Compound  Symmetry  Functional  E<sub>f</sub> [eV per atom]
TiCu<sub>5</sub>Zn<sub>2</sub>  I4/mmm, No. 139  r2SCAN  -0.1
AuGe4Te5  I4/mmm  r2SCAN+rVV10  0.0
NiRh<sub>2</sub>Pd  P4/mmm, No. 123  r2SCAN  0.1
Tl<sub>3</sub>AsPo<sub>3</sub>  R3m, No. 160  r2SCAN+rVV10  -0.1